Simulation summary

When Ti(NH3)I2* → TiI2* + NH3* on N/Ti-terminated TiN(100) is calculated with optB88-vdW//rev-vdW-DF2 (remark: this method puts whole depositions too far uphill), the reaction energy (each species adsorbed separately) is 0.05 eV.
We ran harmonic transition-state theory on rev-vdW-DF2 on C2H2* → CHC* + H* on Mo(110) already carrying 10.7 × 10¹⁴ O adatoms/cm² (1.12 nm² cell) (remark: this method missed its lab check on clean surfaces' barriers; the layer has a lower arrangement that the search missed; the layer rearranges into a higher form than its reference, and a lower one may exist; any barrier to entering the layer is left out) and found that its log10 of the reaction probability per collision from the gas (300 °C, if the layer doesn't block it) is 0.0.
We ran rev-vdW-DF2 on Co(cyclo[C(CHCH3)CHCHCHCH])(EtCp) adsorbed on Al/Co-terminated CoAl(110) (remark: this method missed its lab check) and found that its formation energy (against Co(s), CH4(g) and H2(g)) is 12.75 eV.
We ran DFT (r2SCAN) on a Ga atom (neighbours O at 1.84, 1.84 and 1.88 Å; nearest metal Zn at 2.93 Å; 1.91 Å from the defect) with the most spin in its sphere at an O vacancy (charge +1; the missing O was bonded to 1 In, 1 Ga and 2 Zn; nearest metals Ga at 1.9 Å, Zn at 2.3 Å, In at 2.4 Å, Zn at 2.4 Å and In at 3.6 Å) in InGaZnO4 (amorphous) (remark: a learned potential made the glass; it may ionize in a larger cell; this form is never the stable one in HSE06) and found that its net s spin on the atom (in its PAW sphere) is 0.122 electrons, its net p spin on the atom (in its PAW sphere) is 0.110 electrons and its net d spin on the atom (in its PAW sphere) is 0.003 electrons.
We ran one-shot HSE06 on r2SCAN+rVV10 orbitals and geometries on a free-standing brookite TiO2(100) slab with 6 cation layers (indexed on a 9.2 × 5.4 × 5.1 Å cell, with 1 × (O replaced by NH) on each face per 28 Å² cell) (remark: not checked against measurements; sensitive to the arrangement of H; the k-mesh can miss a band edge) and found that its ionisation energy (mean of both faces) is 7.01 eV.
When an Y_Al center in alpha-Al2O3 (net spin 1 μB at charge +1 and 0 μB at charge 0) is calculated with DFT (r2SCAN) (remark: one charge would lose its carrier to a band; depends on the cell's size; from an extrapolated curve; such values missed their lab check), the relaxation energy (charge +1, from the geometry of charge 0) is 0.45 eV and the Huang Rhys factor (charge +1, from the geometry of charge 0) is 5.2.
When the reaction O-H* + BCl3 → O-BCl2* + HCl (first ligand exchange) on OH-terminated α-cristobalite SiO2(101), 4.9 single SiOH/nm² (1.63 nm² cell) is calculated with ωB97M-V//r2SCAN+rVV10 (remark: not checked against measurements; other bonds change too), the reaction energy (from the separated reactants to the separated products) is -0.68 eV, the reaction energy (from the separated reactants to the adsorbed products, before desorption) is -1.06 eV and the desorption energy of the gaseous product is 0.38 eV.
When wurtzite-type GaN with beryllium substituted on 16.7% and tin on 16.7% of the cation sites (stress-free, one quasi-random Ga32Be8Sn8N48 cell) is calculated with r2SCAN+rVV10, the mean Born effective charge of N (perpendicular to c) is -2.62 e and the mean Born effective charge of N (along c) is -2.77 e.
We ran HSE06-D3(BJ)//r2SCAN+rVV10 on the reaction N-H* + HfI4 → N-HfI3* + HI on a-Si3N4 with 4.3 NH2/nm² and 4.3 NH/nm² (1.16 nm² cell) (remark: r2SCAN+rVV10 missed its lab check on barriers; includes a surface proton's move; its edge-sharing tetrahedra may be unusually reactive; one patch of a glass that a learned potential made; the slab has a lower form) and found that its activation barrier (from the adsorbed state) is 1.09 eV.
When the reaction B-O + HF → B-F + H-O of one molecule with one B-O bond in B- and P-doped silica glass with B:P:Si = 3:2:14 (simulated as Si28B6P4O75) (at one 1.36 Å bond picked as typical, with the attacked B bonded to 3 O, and the leaving O to 1 B and 1 Si at an angle of 124° to the bond) is calculated with rev-vdW-DF2 on r2SCAN+rVV10 geometries (remark: the same calculation in r2SCAN+rVV10 missed its lab check on reaction energies; the glass is a bond-switching model; the attacked bond doesn't fully break), the reaction energy (from the free gas and the empty glass, negative if favourable) is -0.14 eV.
When a surface Si atom (bonded to 3 Si, and to C of the adsorbate; 2.0 Å below the adsorbate-free surface's top heavy atom) beside reacted AlMe3 (split into C2H6AlCl (with Cl from the slab, with no bond to the surface) and CH3 (on Si)) on Si(111), with one Cl on each top Si atom (coverage 0.87 per nm²) is calculated with r2SCAN ΔSCF on r2SCAN+rVV10 geometries (remark: its lab check passed, but had no case like this; other products may be lower), the core-level Si 2p3/2 binding energy (from the vacuum level of the adsorbate-free surface, calibrated to one measured line) is 105.19 eV, the core-level Si 2p3/2 binding-energy shift (relative to the substrate's own line) is 0.12 eV, the initial-state part of the Si 2p3/2 shift (relative to the substrate's own line) is -0.10 eV and the final-state (screening) part of the Si 2p3/2 shift (relative to the substrate's own line) is 0.22 eV.
We ran B2GP-PLYP-D3(BJ)//ωB97X-D3(BJ) on the gas-phase ion-pair formation e⁻ + CHClBr → CHCl⁺ + Br⁻ + e⁻ (remark: not checked against measurements) and found that its thermochemical threshold energy at 0 K is 8.78 eV.
We ran harmonic transition-state theory on r2SCAN+rVV10//rev-vdW-DF2 on the surface reaction NH3* + F* ⟶ NH2* + HF* on the Ir(211) slab (remark: the same calculation in rev-vdW-DF2 missed its lab check on barriers) and found that its log10 of the backward rate constant in s⁻¹ (300 °C, per site at unit coverages) is 7.3.
When the inner-sphere complexation of [TiCl(H2O)5]²⁺ with Cl⁻ in water to give [TiCl2(H2O)4]⁺ and H2O is calculated with PBE0-D3(BJ)/SMD//B3LYP-D4 with 12 explicit outer waters (remark: the same calculation in ωB97M-V/SMD missed its lab check; the method's mean absolute error on like measurements is 2.2 log units), the log10 of the binding constant at 25 °C is -0.1.
We ran r2SCAN+rVV10 on rev-vdW-DF2 geometries on an ordered monolayer of the thiol C4H10S (R-SH → RS* + ½ H2, R = butyl) on clean Ag(111) (remark: not checked against measurements; without the metal adatoms that real thiolates bind; a small difference, which magnifies errors) and found that its reaction energy per added molecule (on going from 3.97 to 4.63 per nm², negative if favourable) is -1.0 eV and its reaction energy per added molecule (on going from 4.63 to 5.56 per nm², negative if favourable) is -0.8 eV.
We ran DFT (r2SCAN) on a Cr_Zr center in monoclinic ZrO2 (in its lowest form at each charge) (remark: not checked against measurements) and found that its relaxation volume (charge -1, Fermi level at the valence band top) is -2.0 Å³ and its relaxation volume (charge -1, Fermi level at the conduction band bottom) is -2.1 Å³.
We ran DFT (r2SCAN) on an In atom (neighbours O at 2.10, 2.12, 2.13 and 2.23 Å; H at 1.79 Å; nearest metal In at 3.27 Å; 1.79 Å from the defect) at an O vacancy holding one H (charge -1; as H on metal; the missing O was bonded to 2 In and 1 Ga; nearest metals In at 1.8 Å, In at 2.2 Å, Ga at 2.9 Å, Ga at 3.2 Å and Ga at 3.2 Å) in amorphous In-Ga oxide (In:Ga = 2:1) (remark: not checked against measurements; a learned potential made the glass; it may ionize in a larger cell; metals trap two of the electrons, and in HSE06 such forms are almost never as stable as charge +1; without the cell's charged background, about 0.2 eV higher per unit of positive charge; with the core hole its sign may differ) and found that its initial-state In 1s binding-energy shift (relative to its element's mean in the defect-free film) is 0.33 eV and its initial-state In 1s binding-energy shift (relative to the same atom without the defect) is 0.46 eV.
We ran PBE0-D3(BJ) on gaseous Ir(EtCp)(CO)2 and found that its shortest Ir-C distance (centre to ligand) is 1.843 Å, its longest Ir-C distance (centre to ligand) is 2.295 Å, its intrinsic atomic orbital charge on the central Ir is 0.62 e and its Bader charge on the central Ir is 0.54 e.
We ran r2SCAN-D4/SMD//B3LYP-D4 on the aqueous reaction in which water, with the aid of HF, breaks the Si-Br bond on post-halogen-etch silicon (modeled as the cluster SiH2(SiH3)-Br) (3 further explicit waters, etchant at 1 mol/L, associative path) (remark: this method missed its lab check; the change with temperature is unreliable; rough, as its top isn't a saddle) and found that its log10 of the Eyring rate per bond in s⁻¹ (80 °C, 1 mol/L of etchant) is 6.5.
When a Cl atom (in Cl3Hf; bonded to Hf, and to Hf of the surface) of the adsorbed product of the step O-H* + HfCl4 → O-HfCl3* + HCl on HfO2 (amorphous, 6.7 surface OH per nm²) (coverage 0.84 per nm²) is calculated with r2SCAN ΔSCF on r2SCAN+rVV10 geometries (remark: not checked against measurements; one small patch, and a learned potential made the glass; the product may have lower forms), the core-level Cl 2p3/2 binding-energy shift (relative to Cl bonded to Hf in gaseous HfCl4) is -2.87 eV, the initial-state part of the Cl 2p3/2 shift (relative to Cl bonded to Hf in gaseous HfCl4) is -1.74 eV and the final-state (screening) part of the Cl 2p3/2 shift (relative to Cl bonded to Hf in gaseous HfCl4) is -1.13 eV.
When a Si atom (bonded to 1 H at 1.46 Å, 1 O at 1.66 Å and 2 Si at 2.37 to 2.38 Å; bonded to the added H; 2.6 Å into the Si from the interface) at a regular Si-Si bond with added H and NH2 (charge 0; 0.4 Å into the Si from the interface) in a stack of SiO2 film on the Si(001) substrate in model 2 is calculated with r2SCAN ΔSCF on HSE06 geometries (remark: atoms' shifts narrowly missed their lab check; one small model of the interface; the frozen core made Si's shifts 12% too large in test molecules), the core-level Si 2p binding-energy shift (relative to the mean line inside the Si without the defect) is 1.00 eV.
When B substituting for Al at the 180° domain wall on (10-10) in wurtzite AlN (the zigzag inversion boundary IDB*, at +4% biaxial strain across the polar axis, charge 0, one defect per 94 Å² of wall, wall moving held flat) is calculated with HSE06 on r2SCAN+rVV10 geometries (remark: not checked against measurements; the path didn't fully converge), the barrier for the wall to step through the defect (easier direction) is 1.891 eV, the barrier for the wall to step through the defect (harder direction) is 1.922 eV, the highest overall climb for the wall to pass the defect (easier direction) is 2.036 eV and the highest overall climb for the wall to pass the defect (harder direction) is 2.036 eV.
We ran DFT (r2SCAN) on an O atom (bonded to 3 In and 1 Ga; to 2 In and 1 Ga without the defect; 3.97 Å from the defect) at an O vacancy holding one H (charge +1; as H on metal; the missing O was bonded to 2 In and 1 Ga; nearest metals In at 1.8 Å, In at 2.0 Å, Ga at 2.8 Å, In at 3.6 Å and Ga at 3.7 Å) in In-Ga-O in the amorphous phase (In:Ga at. ratio 1:1) (remark: such values missed their lab check; a learned potential made the glass; includes a lasting rearrangement of the glass) and found that its quadrupole coupling C_Q of ¹⁷O is -2.22 MHz and its field-gradient asymmetry η is 0.15.
When the gas-phase dissociation CuCp(PMe3) → Cu(PMe3) + Cp is calculated with PBE0-D3(BJ)//ωB97X-D3(BJ) (remark: not checked against measurements), the bond dissociation energy at 0 K is 3.57 eV.
We ran LAK + Boltzmann transport with a constant mean free path on cubic TlMg2Li (Fm-3m) (r2SCAN structure) (remark: the same calculation in r2SCAN missed its lab check; the lattice has imaginary phonons at 295 K in one or more functionals) and found that its apparent carrier density from the size of the mean Hall coefficient at 295 K is 12.4 ×10²² cm⁻³ and its Hall mobility at 295 K per nm of mean free path is 0.234 cm²/(V s).
We ran r2SCAN + transition-state theory on V_O in a-Ga-Zn-O (Ga:Zn = 2:1) (168-atom sample no. 4) (remark: a learned potential made the glass; not checked against measurements) and found that its log10 of the defect's diffusivity in cm²/s (at 100 °C, Fermi level at the conduction band minimum, with trapping at charge 0) is -22.1, its log10 of the defect's diffusivity in cm²/s (at 200 °C, Fermi level at the conduction band minimum, with trapping at charge 0) is -17.5, its log10 of the defect's diffusivity in cm²/s (at 300 °C, Fermi level at the conduction band minimum, with trapping at charge 0) is -14.6 and its log10 of the defect's diffusivity in cm²/s (at 400 °C, Fermi level at the conduction band minimum, with trapping at charge 0) is -12.5.
When tetragonal-phase MoSi2(110) / TiN(111) (Ti-terminated) coincidence interface containing interstitial F (one solute atom per 0.71 nm², matched at 4:9 surface cells, rotated by 0.1°, TiN strained by 0.9% and 0.6%) is calculated with RPBE (remark: not checked against measurements; an idealized interface, with no sites tried inside the TiN), the segregation energy from an interstitial site in bulk MoSi2 (negative if bound) (most stable site) is -3.93 eV.
We ran r2SCAN-D4//ωB97X-D3(BJ) on the gas-phase insertion SiCl(CH3)3 + SiCl2 → CH3Si(CH3)2SiCl3 (remark: the same calculation in ωB97M-V missed its lab check on activation energies) and found that its activation enthalpy at 298 K (from separated reactants, singlet path) is 30.6 kJ/mol.
We ran LAK + Boltzmann transport with a constant mean free path on r-Al2Ti (r2SCAN structure) (remark: the same calculation in r2SCAN missed its lab check; so anisotropic that a polycrystal's value can lie far from the mean) and found that its ordinary weak-field Hall coefficient at 295 K (negative if electron-like) (field along a) is -1.21 ×10⁻¹⁰ m³/C, its ordinary weak-field Hall coefficient at 295 K (negative if electron-like) (field along c) is -2.14 ×10⁻¹⁰ m³/C and its ordinary weak-field Hall coefficient at 295 K (negative if electron-like) (averaged over directions) is -1.52 ×10⁻¹⁰ m³/C.
We ran HSE06 on r2SCAN geometries on an O atom (bonded to 1 In and 3 Zn; 3.85 Å from the defect) at interstitial H (charge +1; as a hydroxyl; nearest metals Zn at 2.3 Å, In at 2.6 Å, In at 2.6 Å, Zn at 2.6 Å and In at 2.9 Å) in amorphous In-Zn oxide (In:Zn = 2:1) (remark: such values missed their lab check; a learned potential made the glass) and found that its quadrupole coupling C_Q of ¹⁷O is -2.93 MHz.
When gaseous Zr(N(CH3)2)4 (10 Pa in 100 Pa of N2) is calculated with unimolecular rate theory on r2SCAN-D4//PBE0-D3(BJ) (remark: the same calculation in ωB97M-V missed its lab check on main-group rates), the log10 of an upper bound on the total one-step unimolecular decomposition rate in s⁻¹ (100 °C) is -12.1, the log10 of an upper bound on the total one-step unimolecular decomposition rate in s⁻¹ (200 °C) is -6.7, the log10 of an upper bound on the total one-step unimolecular decomposition rate in s⁻¹ (300 °C) is -2.6, the log10 of an upper bound on the total one-step unimolecular decomposition rate in s⁻¹ (400 °C) is 0.5 and the temperature at which an upper bound on the total one-step unimolecular decomposition rate reaches 0.01 s⁻¹ is 315 °C.
We ran ωB97M-V/SMD//B3LYP-D4 on the first transition state in the aqueous cleavage of the Ga-As bond of Ga(OH)2(H2O)-AsH2 (a cluster model of GaAs) by acid hydrolysis with H3O⁺ (3 further explicit waters, etchant at 1 mol/L, hydrolysis; at this point: H transfer) and found that its Ga-As Wiberg bond order (bond to the leaving group) is 0.82, its intrinsic atomic orbital charge on the central Ga is 1.17 e and its intrinsic atomic orbital charge on the leaving As is 0.15 e.